DFT results

Calculations on a magnesium dopant on a zirconium site complexed with a nitrogen dopant on an oxygen site (Mg_Zr–N_O) in monoclinic ZrO2 (charge +2, spin 1/2, on the O site with 3 Zr at a mean 2.09 Å, about C1 symmetry, nucleus: Zr with 7 O at 2.04 to 2.47 Å, 3.54 Å from the atom with the most spin) with r2SCAN on HSE06 geometries (remark: the isotropic part is numerically unsure by about 3 MHz; the isotropic part lacks core polarization; in a test radical the isotropic part was over 25% off the all-electron value) yield an isotropic ⁹¹Zr HFCC of -4.21 MHz.
With DD-PBE0 on HSE06 geometries, we obtain for a fluorine dopant on an oxygen site complexed with a lanthanum dopant on a hafnium site (F_O–La_Hf) in HfZrO4 (Pc, monoclinic) (polar orthorhombic phase, Hf and Zr in alternate (001) planes, charge -1, spin 1/2, on the O site with 1 Hf and 2 Zr at a mean 2.11 Å, about C1 symmetry, nucleus: Zr with 7 O at 2.07 to 2.21 Å, 3.31 Å from the atom with the most spin) (remark: hardly checked against measurements for such a metal; much of the isotropic part may be the PAW potential's error; the isotropic part is numerically unsure by about 3 MHz; the orbital term is left out, and may be large; the isotropic part lacks core polarization) an isotropic ⁹¹Zr HFCC of 18.3 MHz.